Simulation summary

Within revPBE0, cubic LiNbIrTl (F-43m) is found to have a computed electronic band gap of 1.98 eV.